First-principles data

Formula & Case & Functional & Remark & ε(+4/+2) − E$_{VBM}$, ZnO [eV] \\
\hline
O vacancy with added 2 H near the interface of amorphous Al2O3 on ZnO(11-20) & 0.5 Å into the amorphous Al2O3 from interface 1 & TASK & one site in one model; one charge is only metastable; the glass itself may hold the carrier; the passivant doesn't stay bonded at the defect; the same calculation in HSE06 missed its lab check & 0.03 \\